{"formula": "Ti5Ru4Rh", "sg": "P4/mmm", "case": "(110) surface, 6.5 Å film", "xc": "DFT-PBEsol", "vacuum work function [eV]": 4.62}
{"formula": "ordered In0.5Ga0.5P", "sg": "R-3m, No. 166", "case": "neutral indium antisite on the phosphorus site (In(P)) (next to 1 P), simulation box of 32 atoms", "xc": "r2SCAN+D3(BJ)", "calculated HOMO-LUMO energy gap ΔEHL [eV]": 0.000}
{"formula": "beta-RbCO2", "case": "neutral missing oxygen atom (v(O)) (site 1 of 2), simulation box of 32 atoms", "xc": "TASK", "calculated HOMO-LUMO energy gap ΔEHL [eV]": 1.428}
{"formula": "(100) FeCo4Ni8 surface", "sg": "C2/m, No. 12", "case": "slab thickness = 11.6 Å", "xc": "EAM (force field)", "γ_surf [J m-2]": 2.19}
{"formula": "MoPt2Si3", "sg": "Pmc21, No. 26", "case": "vanadium on the molybdenum site, 1/4 substitution", "xc": "DFT-r2SCAN", "a-axis length [angstrom]": 3.488, "unit-cell parameter b [angstrom]": 9.168, "c-axis lattice parameter [angstrom]": 5.482, "mean dopant-site bond length (CN = 10) [angstrom]": 2.630, "change in average atomic volume [%]": -0.715}
{"formula": "W2CoPt", "sg": "I4/mmm, No. 139", "case": "neutral tungsten antisite on the platinum site (W(Pt)), 36-site supercell, all Δμ = 0 relative to the elemental phases", "xc": "DFT-r2SCAN", "defect formation enthalpy ΔHf [eV]": 1.65}
{"formula": "Ta2CrFe3", "sg": "R-3m, No. 166", "xc": "PBEsol+DMFT", "highest long-lived on-site d-electron moment in the paramagnetic (PM) phase [μB]": 0.733, "largest instantaneous d-shell magnetic moment [μB]": 2.076}
{"formula": "RbZn4P3", "sg": "R-3m", "case": "neutral O interstitial, 32-atom cell", "xc": "DFT-HSE06", "calculated widest band gap in the vicinity of the Fermi level [eV]": 1.269, "calculated HOMO-LUMO energy gap ΔEHL [eV]": 1.269}